Calculated properties

When H diffusion along the Σ3(112)[1-10] symmetric tilt GB in fcc Cu is calculated with RPBE (remark: the same calculation in r2SCAN missed its lab check), the migration barrier of the interstitial H (along [1-10]) is 0.16 eV and the migration barrier of the interstitial H (along [11-1]) is 0.37 eV.